First-principles data

When VF₃ (R3̄c) (transition: either) is calculated with HSE06 fit to orders, the mean-field magnetic ordering temperature from HSE06 energy mapping is 23 K, the θCW (HSE06, fit to magnetic configurations) is 5 K and the magnon bandwidth from HSE06 energy mapping is 9 meV.
We ran HSE06 fit to orders on beta-Mn₂V₂O₇ (transition: either) and found that its mean-field magnetic ordering temperature from HSE06 energy mapping is 41 K, its θCW (HSE06, fit to magnetic configurations) is 12 K and its magnon bandwidth from HSE06 energy mapping is 7 meV.